Computed values

compound & space group & case & method & remark & result \\
\hline
Rh2CuAl & Fm-3m & (110) surface, 10.4 Å film & rev-vdW-DF2 & doubtful: it includes the strain energy of another functional's geometry & surface energy γ 2.14 J m-2 \\
(110)-oriented tetragonal Zr4In2N surface & No. 141 & d_slab = 7.8 Å & DFT-HSE06 & doubtful: it includes the strain energy of another functional's geometry & surface energy γ 1.91 J m-2 \\
tetragonal ordered Hf0.2Zr0.8C & No. 139 & - & PET-OMat-S (machine-learned potential) & - & bulk modulus B_0 222 GPa \\
tetragonal Y5Te & No. 123 & - & PET-OMat-S (machine-learned potential) & - & bulk modulus B_0 42 GPa \\
rhombohedral La4AuAg2Ga & No. 166 & - & PET-OMAD-S (machine-learned potential) & - & VRH shear modulus G 7.50 GPa; isotropic Young's modulus in the Voigt–Reuss–Hill (VRH) scheme 21.60 GPa; second-order elastic constant C11 74.96 GPa; second-order elastic constant C12 54.78 GPa; second-order elastic constant C13 47.56 GPa; second-order elastic constant C33 84.56 GPa \\
β-WB & - & - & DFT (LDA) & - & density of states within about 0.2 eV of the Fermi energy 0.400 states/eV per atom; mean carrier speed at the Fermi energy 6.544 10⁵ m/s \\
(100)-oriented tetragonal Cs2CuAuCl6 surface & No. 139 & d_slab = 10.7 Å & optB88-vdW & - & electron affinity χ 5.25 eV \\
hexagonal Sc2GeTe & No. 194 & - & DFT-PBEsol & without LO-TO splitting & ω_max(Γ) 265 cm-1 \\
LuCuSi & P63/mmc & (11-20) surface, 4.1 Å film & N12 & doubtful: it includes the strain energy of another functional's geometry & surface energy γ 1.72 J m-2 \\
KZnSb & P-6m2 & neutral K vacancy, 24-atom cell, from the pure elements & DFT-r2SCAN & doubtful & defect formation enthalpy ΔH_f 2.19 eV \\
Ag14GaSn & Amm2 & neutral Ag interstitial, 32-atom cell & r²SCAN+D3(BJ)-ATM & - & density of states within about 0.4 eV of the Fermi energy 0.241 states/eV per atom \\
rhombohedral Ru2PtAg & No. 160 & - & DFT-HSE06 & - & density of states within about 0.2 eV of the Fermi energy 0.598 states/eV per atom; mean carrier speed at the Fermi energy 6.893 10⁵ m/s \\
tetragonal Mg2Sc2Au3Zn & No. 115 & - & DFT-r2SCAN & - & lattice constant a 4.686 Å; lattice parameter c 6.613 Å \\
Sn6CuAg5 & R-3 & - & DFT-PBEsol & - & average volume per atom 21.8 Å3/atom \\
Ag2Zn3Al2 & C2/m & neutral Zn-on-Ag antisite, 28-atom cell & DFT-r2SCAN & - & average outward displacement of the defect's nearest neighbors -0.025 Å; maximum change in position of a host atom 0.059 Å \\
trigonal Mg6Se2STe3 & No. 157 & - & DFT-PBEsol & - & average high-frequency dielectric constant 5.188; n_avg (long-wavelength limit, mean over directions) 2.278 \\
monoclinic ordered In2Se0.75S0.25 & No. 8 & - & HSEsol & - & average volume per atom 25.2 Å3/atom \\
Co2Ni2Si3Ge5 & Cm & - & HISS & - & density of states within about 0.4 eV of the Fermi energy 0.174 states/eV per atom \\
orthorhombic ZrTiWSi2 & No. 65 & - & DFT-PBEsol & - & longitudinal wave velocity of the polycrystalline aggregate 6.575 km/s; shear sound speed (polycrystalline) 3.883 km/s; Debye temperature Θ_D from the average sound velocity 512.5 K \\
(101)-oriented tetragonal U2O2Te surface & No. 139 & d_slab = 11.1 Å & PBEsol+SOC & doubtful & density of states within about 0.2 eV of the Fermi energy 1.792 states/eV per atom \\
(11-20)-oriented rhombohedral KAgF6 surface & No. 166 & d_slab = 3.8 Å & SevenNet-l3i5+D3(BJ) (machine-learned potential) & - & surface energy γ 0.18 J m-2 \\
(110)-oriented monoclinic Sr4Mg3Zn2 surface & No. 12 & d_slab = 12.8 Å & r²SCAN+rVV10 & - & density of states within about 0.2 eV of the Fermi energy 0.859 states/eV per atom \\
rhombohedral Ta2VFe3 & No. 166 & - & PBEsol+DMFT & - & maximum PM-phase persistent d-shell moment 0.644 μB; maximum equal-time d-shell moment 1.910 μB \\
α-Mn2O3 & No. 206 & neutral Mn-site vacancy (site 1 of 2), 40-atom supercell & optB86b-vdW+U & - & net spin magnetisation per cell 57 μB; highest spin magnetic moment among all atomic sites 3.965 μB \\
orthorhombic Ba2MnSi3 & No. 69 & - & SevenNet-0 (machine-learned potential) & - & average volume per atom 26.1 Å3/atom \\
monoclinic Ga6P5Sb & No. 8 & substitutional In on the Ga site (site 1 of 4), 1 in every 18 substituted & r²SCAN+rVV10 & - & substitutional energy 0.28 eV \\
Ir4MgZnAl2 & I4/mmm & - & OFR2 & - & formation energy from the elements -0.65 eV per atom \\
(100)-oriented tetragonal EuPtGe3 surface & No. 107 & d_slab = 8.9 Å & DFT-HSE06 & - & spin polarization near E_F 11.11 %; highest spin magnetic moment among all atomic sites 6.951 μB \\
orthorhombic Fr2Cs2CuBr3 & No. 65 & - & DFT-r2SCAN & - & VRH shear modulus G 4.78 GPa; isotropic Young's modulus in the Voigt–Reuss–Hill (VRH) scheme 12.44 GPa; enthalpy of mixing ΔH_mix from the Cmmm end members Fr4CuBr3 and Cs4CuBr3 0.058 meV per atom; Poisson's ratio (Hill) 0.301; longitudinal wave velocity of the polycrystalline aggregate 2.008 km/s; shear sound speed (polycrystalline) 1.072 km/s \\
monoclinic In3Ga3PAs5 & No. 8 & substitutional Al on the Ga site (site 2 of 3), 1 in every 9 substituted & evGW@r²SCAN & - & calculated largest gap near E_F 0.907 eV; calculated highest occupied to lowest unoccupied eigenvalue gap 0.907 eV \\
Mo2C & - & (11-20)-cut slab, ~10 Å thick, outermost Mo replaced by Cr & DFT-HSE06 & - & calculated energy gap 0.00 eV \\
monoclinic La6AuGa & No. 12 & substitutional Ge on the Ga site, 1 in every 4 substituted & DFT-PBEsol & - & density of states within about 0.4 eV of the Fermi energy 1.201 states/eV per atom \\